{"compound": "CaTi2In3Ga", "space_group": "Fmm2, No. 42", "method": "r2SCAN", "transverse sound velocity vt of the polycrystalline aggregate [km s⁻¹]": 2.712, "Debye temperature derived from elastic moduli [K]": 324.9}
{"compound": "CsPbIBr2", "space_group": "Cmc21", "method": "r2SCAN", "transverse sound velocity vt of the polycrystalline aggregate [km s⁻¹]": 1.164, "Debye temperature derived from elastic moduli [K]": 111.7}
{"compound": "TiCo8", "space_group": "I4/mmm, No. 139", "method": "PBEsol", "transverse sound velocity vt of the polycrystalline aggregate [km s⁻¹]": 3.426, "Debye temperature derived from elastic moduli [K]": 515.4}
{"compound": "Rh2ZnPdBi8", "space_group": "I4/mmm, No. 139", "method": "PET-OMat-S (machine-learned potential)", "transverse sound velocity vt of the polycrystalline aggregate [km s⁻¹]": 1.330, "Debye temperature derived from elastic moduli [K]": 149.2}